Calculated properties

With r2SCAN+rVV10, we obtain for MoZrO5 in Pnma, orthorhombic an E_form of -2.8 eV atom⁻¹.